First-principles data

In3MgNa4 (P-4m2) | DFT-r2SCAN | hyperbolic window width 0.00 eV | mean interband ε″ (800–2500 nm) 20
Sc3Rh2In3 (P-62m) | DFT-r2SCAN | hyperbolic window width 0.00 eV | mean interband ε″ (800–2500 nm) 47